Simulation summary

| formula | system | theory | remark | E_HOMO vs. vacuum level on the side with the atom [eV] | bottom empty electronic level, measured from the vacuum level on the side where the atom sits [eV] |
|---|---|---|---|---|---|
| 1H-MoS2 monolayer, free-standing, with one top-side S point vacancy and one Rh atom | where it lands from above, in a periodic sheet of 80 atoms | HSE06+rVV10 on r2SCAN+rVV10 geometries | - | -6.27 | -4.41 |
| single Cu adatom on free-standing pristine monolayer 1H-MoS2 under 6% biaxial tensile strain | where it lands, in a periodic sheet of 81 atoms | r2SCAN+rVV10 | the spin state depends on the k-mesh | -5.20 | -5.05 |
| Bi/InSe monolayer with one upper-face Se monovacancy (one Bi atom, no substrate) | where it lands from above, in a periodic sheet of 63 atoms | HSE06+rVV10 on r2SCAN+rVV10 geometries | - | -6.14 | -5.30 |
| one molybdenum atom on an unsupported 1T-HfS2 monolayer with two sulfur vacancies, one on each side, at the closest possible distance | where it lands, in a periodic sheet of 46 atoms | HSE06+rVV10 on r2SCAN+rVV10 geometries | - | -5.35 | -4.73 |
| Cs/1H-WSe2 free-standing monolayer with one Se2 double vacancy, both Se atoms of a column removed (one Cs atom) | where it lands, in a periodic sheet of 79 atoms | HSE06+rVV10 on r2SCAN+rVV10 geometries | - | -4.08 | -3.23 |
| isolated zirconium atom on a free-standing hexagonal BN monolayer with a single boron vacancy | where it lands, in a periodic sheet of 71 atoms | HSE06+rVV10 on r2SCAN+rVV10 geometries | - | -3.65 | -1.87 |
| single Ni atom on freestanding 1H-MoSe2 monolayer with two adjacent Se column vacancies (four Se atoms missing) | where it lands, in a periodic sheet of 77 atoms | r2SCAN+rVV10 | - | -5.38 | -4.81 |
| one Co atom on free-standing monolayer 1T-PtS2 with one S vacancy in the upper face | where it lands from above, in a periodic sheet of 47 atoms | r2SCAN+rVV10 | - | -6.03 | -4.76 |
| free-standing h-BN monolayer with one B vacancy, the 3 atoms bordering it swapped for O, plus one Hf adatom | where it lands, in a periodic sheet of 71 atoms | HSE06+rVV10 on r2SCAN+rVV10 geometries | - | -3.07 | -1.62 |
| one Zn atom on free-standing monolayer 1H-WS2 with a vacancy of one W and three of its S neighbours (cut from the upper face) | where it lands from above, in a periodic sheet of 77 atoms | HSE06+rVV10 on r2SCAN+rVV10 geometries | - | -5.98 | -5.01 |
| isolated nickel atom on a free-standing hexagonal BN monolayer with a single nitrogen vacancy | where it lands from above, in a periodic sheet of 71 atoms | HSE06+rVV10 on r2SCAN+rVV10 geometries | - | -3.78 | -2.31 |
| free-standing h-BN monolayer with one B vacancy, the 3 atoms bordering it swapped for O, plus one Sn adatom | where it lands, in a periodic sheet of 71 atoms | HSE06+rVV10 on r2SCAN+rVV10 geometries | - | -4.07 | -2.24 |
| one iridium atom on an unsupported 1T-ZrS2 monolayer with two sulfur vacancies, one on each side, at the closest possible distance | where it lands, in a periodic sheet of 46 atoms | HSE06+rVV10 on r2SCAN+rVV10 geometries | the spin state depends on the k-mesh | -5.23 | -4.86 |
| isolated Mo atom on free-standing monolayer h-BN with a tetravacancy (one N and its 3 neighbours removed) whose 6 rim sites are occupied by O | where it lands, in a periodic sheet of 68 atoms | r2SCAN+rVV10 | - | -3.62 | -1.38 |
| single Li atom on freestanding pristine monolayer GaSe | where it lands, in a periodic sheet of 64 atoms | HSE06+rVV10 on r2SCAN+rVV10 geometries | the spin state depends on the k-mesh | -3.25 | -2.95 |
| one vanadium atom on an unsupported 1T-PtSe2 monolayer with two selenium vacancies, one on each side, at the closest possible distance | where it lands, in a periodic sheet of 46 atoms | r2SCAN+rVV10 | - | -5.47 | -4.62 |